First-principles data

Al₆CaNi₂Pd₂ (space group Amm2), same cell size and shape as CaNi₂Pd₂Ga₆
functional: HSE06
calculated VBM–CBM gap: 0.00 eV

BiIn₄S₃ (space group I4/mmm), P = 1.5 GPa
functional: HSE06
atomic volume: 24.0 Å³ per atom

CdMgTe₂ (space group P4/mmm)
functional: GGA-PBEsol
elastic modulus C13: 32.73 GPa
elastic modulus C33: 94.40 GPa
elastic modulus C44: 21.77 GPa
Poisson's ratio (Hill): 0.297
polycrystalline longitudinal sound velocity: 3.773 km/s
transverse acoustic velocity vT in polycrystalline form: 2.026 km/s

MoSnV₂ (space group Ama2)
functional: r²SCAN
theoretical density: 8.465 g cm⁻³
average nearest-neighbor distance ⟨dNN⟩: 2.554 Å
unit-cell edge length a: 4.976 Å
lattice constant b: 7.025 Å
c-axis length: 7.105 Å
mean bond length between the Sn site and its 12 nearest neighbours: 2.791 Å

Ti2Se3Te (space group P-6m2), +1.2% uniaxial strain along [0001]
functional: v2-sregTM
N(E) within ~0.4 eV of EF: 0.607 states/eV per atom

Co₃W (space group P6̄m2)
functional: HSE06
maximum local spin moment: 2.101 μ_B

Ag₂Au₅Mg (space group I4/mmm), -1.5% biaxial strain parallel to (100)
functional: EAM (force field)
strain energy Es: 1.874 meV/atom
average in-plane stress (tensile positive): -1.261 GPa

Ti5W3CN3 (space group Imm2), at 8 GPa
functional: r²SCAN
unit-cell edge length a: 6.018 Å
lattice constant b: 6.917 Å
c-axis length: 6.949 Å
theoretical density: 9.701 g cm⁻³
average nearest-neighbor distance ⟨dNN⟩: 2.013 Å
distance from nitrogen to the closest atom in its first coordination shell: 1.987 Å

Cl₃CuMg (space group R3̄)
functional: HSE06
atomic volume: 23.2 Å³ per atom

BFe₆Si₂ (space group P6̄2m), +1.5% biaxial strain parallel to (0001)
functional: HSE06
calculated VBM–CBM gap: 0.00 eV

Mo4SiGe (space group Pmc21)
functional: LDA
remark: doubtful: it includes the strain energy of another functional's geometry
formation enthalpy: -0.08 eV atom⁻¹

CdMgO₄Zn₂ (space group R3m), +2% biaxial strain parallel to (112̄0)
functional: SCAN
directional harmonic mean hole mass ⟨1/mh*⟩⁻¹: 0.681 m₀

AlAsGa₂N₂ (space group P6₃mc)
functional: HSEsol
calculated VBM–CBM gap: 0.00 eV

CuGeSbSe (space group R3m)
functional: OFR2
remark: doubtful: it includes the strain energy of another functional's geometry
formation enthalpy: -0.10 eV atom⁻¹

Cs2BaSrTe2F2 (space group P4mm)
functional: HSE06
calculated minimum direct band gap: 1.948 eV

KLuO₂ (space group P6₃/mmc), P = 20 GPa
functional: HSE06
calculated minimum direct band gap: 5.950 eV